Crystal & Space group & Case & Theory & Remark & Result \\
\hline
alpha-Al2O3 & R-3c & C on Al's site next to C on O's site, charge +3, C1 symmetry, local vibrational mode: the 3rd highest of 4, shared by the defect's C and C & RPBE at r²SCAN's lattice & its lab check passed, but had no case like this; the structure may be metastable in r2SCAN & harmonic vibrational wavenumber 982 cm^-1 \\
amorphous SiCN:H dielectric whose H atomic fraction is 39% (represented by Si$_{36}$N$_{22}$C$_{28}$H$_{54}$) & - & reaction Si-H + CH3OH → Si-OCH3 + H2 of one molecule with one Si-H bond, cleavage of one typical 1.49 Å bond between the attacked Si (bonded to 2 H, 2 C) and H (bonded to 1 Si) & r²SCAN on r²SCAN+rVV10 geometries & barely checked against measurements; the glass is a bond-switching model; probably about 0.2 eV too low, to judge by coupled cluster on molecules & saddle-point energy (isolated molecule + pristine glass taken as zero) 1.65 eV; reaction barrier measured from the molecule's most stable state beside the bond 1.87 eV \\